Simulation summary

## CaNi2Si (space group P6_3/mmc)
r2SCAN meta-GGA results
visible transmittance T_vis at a film thickness of 10 nm: 40 %
width of the photon-energy range with hyperbolic dispersion: 0.71 eV
interband ε2 averaged over 800–2500 nm: 9.9